| crystal | space group | theory | remark | B/G ratio | longitudinal acoustic velocity [km s⁻¹] | S-wave velocity VS [km s⁻¹] | mean sound velocity vm [km s⁻¹] | Debye characteristic temperature [K] | minimum phonon thermal conductivity [W m⁻¹ K⁻¹] |
|---|---|---|---|---|---|---|---|---|---|
| Ga3 Sc5 Y1 | P6_3/mcm, no. 193 | r2SCAN | metallic, and in good metals electrons carry most of the heat | 1.65 | 5.37 | 3.11 | 3.45 | 371 | 0.84 |
| As5 Y6 | C2/m, no. 12 | r2SCAN+rVV10 | metallic, and in good metals electrons carry most of the heat | 1.47 | 5.14 | 3.07 | 3.40 | 341 | 0.71 |